Calculated properties

With r2SCAN+D3(BJ), we obtain for Y3Sc4GaN8 (space group Pmmm) a computed energy band gap of 0.54 eV.
Calculations on diamond cubic Si (space group Fd-3m, cubic) with GW (G0W0@PBE) yield a computed energy band gap of 1.13 eV. Experiment gives it a band gap of 1.12 eV (cubic, 298 K).
With GW (G0W0@LDA), we obtain for AgTaO3 (space group Pm-3m) a computed energy band gap of 2.84 eV.
With HSE06@PBE, we obtain for Tl2ClI (space group Amm2, orthorhombic) (biaxially strained by -2.4% in the (001) plane, cell otherwise fixed) a computed energy band gap of 2.03 eV.